Compound & System & Method & Remark & Result \\
\hline
anatase-phase TiO₂ in which 1 Ca and 2 Ta replace Ti atoms in a cell of 16 formula units & space group P1, fully optimized lattice, most stable atomic arrangement found, axes referred to ideal anatase with a ≤ b & DFT (PBEsol) & the same calculation in PBEsol on the r2SCAN+rVV10 structure missed its lab check & ε_∞,aa 6.35; ε_∞ along b 6.29; optical permittivity ε_∞ along c 5.75 \\
gas-phase reaction Cu(Me-amd)2 + H2O → Cu(OH)(Me-amd) + HMe-amd & Me-amd: N,N'-dimethylacetamidinato & PBE0-D3(BJ) & not checked against measurements & reaction enthalpy change, ΔH_rxn (298 K) 56.6 kJ/mol; reaction entropy ΔS_r (298 K, 1 bar) 35 J/(mol K) \\
solid Si8H8O12 (SMILES O1[SiH]2O[SiH]3O[SiH]4O[SiH]1O[SiH]1O[SiH](O2)O[SiH](O3)O[SiH](O4)O1) & molecular crystal, space group R3̄, Z = 1 in the primitive cell & r2SCAN-D4//rev-vdW-DF2 & the same calculation in rev-vdW-DF2 missed its lab check on differences between like compounds; melting and decomposition are ignored & decadic logarithm of the saturation pressure p_sat in Pa at 25 °C -5.1; decadic logarithm of the saturation pressure p_sat in Pa at 125 °C 0.0; decadic logarithm of the saturation pressure p_sat in Pa at 175 °C 1.7; decadic logarithm of the saturation pressure p_sat in Pa at 225 °C 3.0; temperature giving 1 Torr saturation vapor pressure over the solid 463 K \\
low-density non-crystalline InGaZnO₄ (mass density 5.53 g/cm³) & In atom (bonded to 5 O and 1 H; to 5 O without the defect; 2.15 Å from the defect) at an O vacancy holding one H (charge -1; as H on metal; the missing O was bonded to 1 In, 1 Ga and 1 Zn; nearest metals Zn at 1.8 Å, In at 2.4 Å, Ga at 2.8 Å, In at 2.9 Å and Zn at 3.0 Å) & HSE06 on r2SCAN geometries & such values missed their lab check, which had only other elements; a learned potential made the glass; metals trap two of the electrons, and in HSE06 such forms are almost never as stable as charge +1; includes a lasting rearrangement of the glass & ¹¹⁵In quadrupolar coupling constant C_Q 184 MHz \\